Calculated properties

We ran DFT-r2SCAN on FePt6Y (space group P4/mmm, tetragonal) and found that its resistivity times mean free path along worst axis is 16.5 ×10⁻¹⁶ Ω m² and its spin polarisation of current is 5 %. When NiSiZr (space group Pnma, orthorhombic) is calculated with DFT-r2SCAN, the resistivity times mean free path along worst axis is 127 ×10⁻¹⁶ Ω m².